Formula; Symmetry; Case; Theory; Result
Co1 Mn5 Sn6; #71; -; DFT-r2SCAN; "density of states within about 0.4 eV of the Fermi level 0.528 states/eV per atom; spin polarisation near the Fermi level -7.12 %; largest spin moment on one atom 2.756 μB"
Co1 Te1; #119; -; DFT-PBEsol; density of states within about 0.4 eV of the Fermi level 1.148 states/eV per atom
Ti4Mn3Fe; I4/mmm; -; DFT-r2SCAN; density of states within about 0.4 eV of the Fermi level 1.082 states/eV per atom
S3 Sb4; #166; (0001) in-plane biaxial strain of -1.5%; MS-B86bl; density of states within about 0.4 eV of the Fermi level 0.121 states/eV per atom
Au1 Br6 Cu1; #143; -; DFT (LDA); density of states within about 0.4 eV of the Fermi level 1.037 states/eV per atom
Ag6 Al1 Mg5; #71; -; MS0; density of states within about 0.4 eV of the Fermi level 0.257 states/eV per atom
Al10 Ta1 Ti1; #148; -1.5% biaxial (11-20) strain at constant perpendicular cell length; DFT-r2SCAN; "density of states within about 0.4 eV of the Fermi level 0.412 states/eV per atom; energy relative to the unstrained cell 6.756 meV/atom; mean in-plane stress, positive in tension -4.638 GPa"
In3 Pu1; #221; -; LDA (VWN); "density of states within about 0.4 eV of the Fermi level 1.605 states/eV per atom; largest spin moment on one atom 5.132 μB"
Co8 Mo1 Ti1 W2; #156; -; DFT-r2SCAN; "density of states within about 0.4 eV of the Fermi level 1.103 states/eV per atom; spin polarisation near the Fermi level -31.01 %; largest spin moment on one atom 1.708 μB"
C3 Ge5 Si7 Sn1; #160; shear strain of +1.5% between the [1-100] and [11-20] directions; GFN1-xTB (tight binding); density of states within about 0.4 eV of the Fermi level 0.111 states/eV per atom
La3 Ni2 S6; #139; (001) in-plane biaxial strain of -1.2%; rMS-RPBEl; density of states within about 0.4 eV of the Fermi level 0.436 states/eV per atom
C2 N2 Ti5 W3; #5; -; DFT-PBEsol; density of states within about 0.4 eV of the Fermi level 0.618 states/eV per atom
Fe2Si; P4/mmm; spins alternating (110) planes; DFT-PBEsol; "density of states within about 0.4 eV of the Fermi level 0.715 states/eV per atom; largest spin moment on one atom 2.502 μB; energy relative to the ferromagnetic start 22.13 meV per Fe atom"
Mo3 S2 Te6 Ti1; #156; 4.5 GPa; DFT-HSE06; density of states within about 0.4 eV of the Fermi level 0.182 states/eV per atom
Si10 Ta1 V2 W2; #139; -; optPBE-vdW; density of states within about 0.4 eV of the Fermi level 0.289 states/eV per atom
Bi10 La6 Nb1 Ti1; #162; +1% biaxial (0001) strain at constant perpendicular cell length; DFT-r2SCAN; density of states within about 0.4 eV of the Fermi level 0.527 states/eV per atom